Computed values

At the LDA level, a neutral arsenic-site vacancy (VAs) (next to 2 Ga and 2 In) in ordered In0.125Ga0.875As0.25Sb0.75 [P1, No. 1] (pure-element reservoirs, 32-atom supercell) (remark: doubtful: it includes the strain energy of another functional's geometry) shows a formation energy of 2.51 eV.
At the r2SCAN level, KAgF5 [C2/m, No. 12] shows a formation energy of -1.68 eV per atom.
According to r2SCAN, Ag2SiS3 [P21/c] has a calculated widest gap near the Fermi level of 1.848 eV and a calculated gap between filled and empty levels of 1.848 eV.
At the r2SCAN level, a (100) slab of potassium monophosphide [P212121, No. 19] (d_slab = 9.0 Å) shows a surface energy of 0.41 J/m².
According to r2SCAN, aluminum replacing mercury (AlHg) in mercury tetraborate [Pmn21, No. 31] (sublattice concentration 1/4) (remark: doubtful: the result may have an error that comes from the set-up or the analysis) has a mean distance from the doped site to its 5 nearest neighbours of 1.967 Å.
At the HSE06 level, hydrogen replacing fluorine (HF) (site 1 of 3) in cryolite-type sodium hexafluoroscandate (sublattice concentration 1/24) shows a substitution energy of 5.21 eV.
According to r2SCAN, Sc4PdCu2Ga [R-3m] has a density of states within about 0.2 eV of the Fermi level of 0.684 states/eV per atom.
According to MACE-MPA-0 (machine-learned potential), CaZnSbH [R-3m] has a shear modulus (Hill average) of 30.56 GPa, a Young's modulus (Hill average) of 74.15 GPa, an elastic constant C11 of 85.71 GPa, an elastic constant C12 of 28.47 GPa, an elastic constant C13 of 19.17 GPa and an elastic constant C33 of 83.60 GPa.
According to PBEsol, the (10-10) surface of Bi2AsTe [R-3m] (6.5 Å film) has a surface energy of 0.46 J/m².
At the r2SCAN level, a neutral niobium-site vacancy (VNb) in Nb2RhAl3 [P63/mmc, No. 194] (36-atom host supercell) shows a mean outward shift of the defect site's first shell of neighbours of 0.015 Å and a largest shift of a host atom of 0.069 Å.
According to HSE06, a (11-20) slab of CoAuAgSn2 [P3m1, No. 156] (d_slab = 4.3 Å) (remark: doubtful) has a spin polarisation near the Fermi level of 5.40 %.
According to HSE06, a (001)-oriented film of Zn3In (about 8 Å thick, with cadmium in place of the outermost indium) (remark: doubtful) has a density of states within about 0.2 eV of the Fermi level of 0.320 states/eV per atom.
At the HSE06 level, gold replacing rhodium (AuRh) (next to 3 Ge and 8 Zn) in ordered RhZn2Ge0.5Si0.5 [P-6m2, No. 187] (sublattice concentration 1/8) shows a substitution energy of 1.84 eV.
At the HSE06 level, Ca2Au4Zn3Ga [C222, No. 21] shows a density of states within about 0.4 eV of the Fermi level of 0.345 states/eV per atom.
At the optB88-vdW level, neutral platinum on the palladium site (PtPd) in CaPt3PdB [P6/mmm, No. 191] (36-atom host supercell) shows a density of states within about 0.4 eV of the Fermi level of 0.452 states/eV per atom.
At the LDA level, LiGaMn2O6 [R3, No. 146] shows a largest spin moment on one atom of 2.380 μB.
According to HISS, a (010) slab of MoCoGe4 [Pmc21, No. 26] (d_slab = 16.1 Å) has a density of states within about 0.2 eV of the Fermi level of 0.431 states/eV per atom.
At the PET-OMat-S (machine-learned potential) level, Sc2PdCu2 [I4/mmm, No. 139] (remark: without LO-TO splitting) shows a highest zone-center phonon of 257 cm⁻¹.
According to vdW-DF3-opt2, In2HfSiO7 [Cm, No. 8] has a calculated widest gap near the Fermi level of 2.690 eV and a calculated gap between filled and empty levels of 2.690 eV.
At the TASK level, Rb4RhO4 [C2/m, No. 12] (remark: doubtful) shows a hole mass (harmonic mean over directions) of 7.429 m_e.
According to vdW-DF2, a neutral nitrogen interstitial defect (N_{i}) in Ru2PtAl3 [Cmmm, No. 65] (pure-element reservoirs, 24-atom supercell) (remark: doubtful: it includes the strain energy of another functional's geometry) has a formation energy of 2.35 eV.
At the HSE06 level, a neutral sulfur-site vacancy (VS) (site 2 of 4) in MgCd5S4Te2 [Cm, No. 8] (36-atom host supercell) shows a calculated widest gap near the Fermi level of 2.101 eV and a calculated gap between filled and empty levels of 2.101 eV.
According to HSE06, Ga4Al2PSb4As [P1, No. 1] has a formation energy of -0.31 eV per atom.
According to PBEsol, a neutral copper-site vacancy (VCu) in La2AuCu2 [P4/mbm, No. 127] (pure-element reservoirs, 30-atom supercell) has a formation energy of 0.24 eV.